- CoP2 (P21/c): PBE formation energy -0.57 eV/atom
- orthorhombic U2CuGa3 (Pmm2, orthorhombic): r2SCAN largest atomic moment 2.42 μB, magnetisation 0.61 T, size of the spin polarisation at Fermi level 6 %, lead of parallel spins over the best other order 9 meV per magnetic atom
- cubic TlNiCl3 (Pm-3m, cubic): r2SCAN+U+rVV10 density 5.53 g/cm³, energy above competing phases 34 meV/atom
- monoclinic Cs2Cr2Cl5F (Cc, monoclinic), transition: Néel: r2SCAN+U+rVV10 fit to orders, Monte Carlo Néel temperature by the fit to orders 89 K
- triclinic Mn3Sb2O6 (P1, triclinic): r2SCAN+U volume 17.3 Å³/atom
- monoclinic Bi2MnFeO6 (Pm, monoclinic): r2SCAN+U+rVV10 largest atomic moment 3.79 μB, magnetisation 0.00 T, lead of parallel spins over the best other order -64 meV per magnetic atom
- tetragonal Rb2NpO4 (I4/mmm, tetragonal): PBE formation energy -2.46 eV/atom
- monoclinic BaP3 (P2_1/c, monoclinic): r2SCAN+rVV10 density 3.83 g/cm³, energy above competing phases 12 meV/atom, cohesive energy 4.05 eV/atom
- RbFe2Cl2F5 (I4/mmm): r2SCAN+rVV10 calculated band gap 2.13 eV
- tetragonal KAl2PS6 (I422, tetragonal): r2SCAN density 1.91 g/cm³, cohesive energy 3.95 eV/atom
- rhombohedral NbAl4C4 (R3m, rhombohedral), spin polarization neglected: r2SCAN formation energy -0.22 eV/atom
- monoclinic Y2NiCoO6 (P2_1/c, monoclinic): r2SCAN+U formation energy -2.56 eV/atom
- hexagonal Li2CoSi3 (P6_3/mmc, hexagonal): derived from the RPA on formation and cohesion (on PBEsol's orbitals) formation energy per Li atom by the RPA -0.80 eV
- tetragonal KFe2P4 (I4/mmm, tetragonal): r2SCAN net magnetic moment 0.15 μB/atom
- Eu2AlO3N (I4mm): r2SCAN formation energy -2.68 eV/atom
- elpasolite K2NaRhF6: PBE formation energy -2.38 eV/atom
- cubic K2NaGdF6 (Fm-3m, cubic): r2SCAN net magnetic moment 0.70 μB/atom
- beta-pearl ash: r2SCAN0 calculated band gap 6.86 eV
- LaSCl (P21/c): r2SCAN bulk modulus 51 GPa
- MnO2 (Fd-3m): B3LYP net magnetic moment 0.00 μB/atom
- cubic SmMgAu2 (Fm-3m, cubic): PBE (remark: 4f moments left out) net magnetic moment 0.00 μB/atom
- Sc2BeGeSi (Cmmm): r2SCAN shear modulus 71 GPa, Young's modulus 173 GPa
- Zr5SnBi2 (C2/m): PBE shear modulus 22 GPa, Young's modulus 62 GPa
- cubic rubidium trichloromanganate: a test of r2SCAN's magnetic order (no splitting calculated) mean altermagnetic splitting in HSE06 0.000 eV